* hexagonal Y5Ir3 (P63/mcm, hexagonal), calcium-for-yttrium substitution (CaY) (14-fold site), on 1 of 20 sublattice sites: MACE-MPA-0 (machine-learned potential) ΔE_sub 0.59 eV